At the r²SCAN level, hexagonal PdS in P6_3/mmc shows an electronic density of states near the Fermi level (within about 0.4 eV) of 0.554 states/eV per atom.